Simulation summary

With DFT-r2SCAN, we obtain for CuY2Ge6 (Amm2, No. 38) a nearest neighbours (Cu–Ge) of 2.31 Å, a nearest neighbours (Ge–Ge) of 2.46 Å and a nearest neighbours (Y–Ge) of 2.99 Å. Calculations on AgNi2La4 (Cmcm, No. 63) with DFT-r2SCAN yield a nearest neighbours (La–Ni) of 2.66 Å and a nearest neighbours (La–Ag) of 3.25 Å. Calculations on Sn2CuBa2F14 (C2/c, No. 15) with r²SCAN+U yield a nearest neighbours (Cu–F) of 1.82 Å, a nearest neighbours (Sn–F) of 1.93 Å and a nearest neighbours (Ba–F) of 2.57 Å. With DFT-r2SCAN, we obtain for Al2ZnAgLa (I-4m2, No. 119) a nearest neighbours (Al–Al) of 2.59 Å, a nearest neighbours (Ag–Al) of 2.60 Å, a nearest neighbours (Zn–Al) of 2.60 Å and a nearest neighbours (La–Al) of 3.39 Å. Calculations on Ga4Ca3Ge2 (P-62m, No. 189) with DFT-r2SCAN yield a nearest neighbours (Ga–Ge) of 2.72 Å, a nearest neighbours (Ga–Ga) of 2.81 Å and a nearest neighbours (Ca–Ga) of 2.94 Å. Calculations on ZrPd4Pt3 (Immm) with DFT-r2SCAN yield a nearest neighbours (Pd–Pt) of 2.77 Å, a nearest neighbours (Pt–Pt) of 2.77 Å, a nearest neighbours (Pd–Pd) of 2.78 Å and a nearest neighbours (Zr–Pd) of 2.79 Å. Calculations on NaNpF5 (C2/c) with DFT-r2SCAN yield a nearest neighbours (Np–F) of 2.12 Å and a nearest neighbours (Na–F) of 2.20 Å. With DFT-r2SCAN, we obtain for PtIr7Rh2 (P-1, No. 2) a nearest neighbours (Ir–Ir) of 2.69 Å, a nearest neighbours (Rh–Ir) of 2.69 Å and a nearest neighbours (Ir–Pt) of 2.72 Å. With DFT-r2SCAN, we obtain for CuHfGe (I4/mmm, No. 139) a nearest neighbours (Cu–Ge) of 2.54 Å and a nearest neighbours (Hf–Ge) of 2.72 Å. With DFT-r2SCAN, we obtain for ScTi3Ir4 (P4/mmm) a nearest neighbours (Ti–Ir) of 2.66 Å and a nearest neighbours (Sc–Ir) of 2.79 Å. Calculations on ThGdAs2 (R-3m, No. 166) with r²SCAN+rVV10 yield a nearest neighbours (Gd–As) of 2.94 Å and a nearest neighbours (Th–As) of 2.98 Å. With DFT-r2SCAN, we obtain for AgCaSr2 (P4mm, No. 99) a nearest neighbours (Ca–Ag) of 3.22 Å, a nearest neighbours (Sr–Ag) of 3.41 Å and a nearest neighbours (Sr–Sr) of 3.92 Å. Calculations on C6H16Br4CuN2 (P-1, No. 2) with r²SCAN+rVV10 yield a nearest neighbours (N–H) of 1.04 Å, a nearest neighbours (H–C) of 1.09 Å, a nearest neighbours (H–Br) of 2.32 Å and a nearest neighbours (Cu–Br) of 2.38 Å. With DFT-r2SCAN, we obtain for La2Ca3Sb3O14 (C2/m, No. 12) a nearest neighbours (Sb–O) of 1.94 Å, a nearest neighbours (Ca–O) of 2.24 Å and a nearest neighbours (La–O) of 2.33 Å. Calculations on C4H4N4O2 (P21/c) with r²SCAN+rVV10 yield a nearest neighbours (H–N) of 1.01 Å, a nearest neighbours (C–H) of 1.08 Å, a nearest neighbours (O–N) of 1.23 Å, a nearest neighbours (C–N) of 1.32 Å and a nearest neighbours (C–C) of 1.39 Å. Calculations on TeS7Br2 (Pnma, No. 62) with r²SCAN+rVV10 yield a nearest neighbours (S–S) of 2.01 Å, a nearest neighbours (Te–S) of 2.50 Å and a nearest neighbours (Te–Br) of 2.58 Å. With r²SCAN+rVV10, we obtain for UC10O2N2H10Cl4 (P-1, No. 2) a nearest neighbours (N–H) of 1.02 Å, a nearest neighbours (H–C) of 1.08 Å, a nearest neighbours (C–C) of 1.38 Å, a nearest neighbours (U–O) of 1.78 Å and a nearest neighbours (H–Cl) of 2.45 Å. With r²SCAN+rVV10, we obtain for C6H10BF4N3O2 (P21, No. 4) a nearest neighbours (H–N) of 1.02 Å, a nearest neighbours (C–H) of 1.07 Å, a nearest neighbours (C–O) of 1.26 Å, a nearest neighbours (C–C) of 1.36 Å and a nearest neighbours (B–F) of 1.39 Å. Calculations on Co2Y2SiC (Immm, No. 71) with DFT-r2SCAN yield a nearest neighbours (Co–C) of 1.77 Å, a nearest neighbours (Co–Si) of 2.28 Å and a nearest neighbours (Y–C) of 2.51 Å. Calculations on CaSc3Au4 (R-3m) with DFT-r2SCAN yield a nearest neighbours (Sc–Au) of 2.80 Å and a nearest neighbours (Ca–Au) of 3.04 Å. Calculations on PdTh (Pnma, No. 62) with DFT-r2SCAN yield a nearest neighbours (Pd–Pd) of 2.96 Å and a nearest neighbours (Th–Pd) of 3.03 Å. With DFT-r2SCAN, we obtain for Co2Mn4GeSi (P-4m2, No. 115) a nearest neighbours (Co–Si) of 2.50 Å, a nearest neighbours (Mn–Co) of 2.50 Å, a nearest neighbours (Mn–Mn) of 2.51 Å and a nearest neighbours (Mn–Ge) of 2.56 Å. With r²SCAN+U, we obtain for PuRa2NaO6 (Fm-3m, No. 225) a nearest neighbours (Pu–O) of 2.00 Å, a nearest neighbours (Na–O) of 2.33 Å and a nearest neighbours (Ra–O) of 3.06 Å. With r²SCAN+U, we obtain for SrMn2P2O8 (R-3, No. 148) a nearest neighbours (P–O) of 1.51 Å, a nearest neighbours (Mn–O) of 2.13 Å and a nearest neighbours (Sr–O) of 2.84 Å.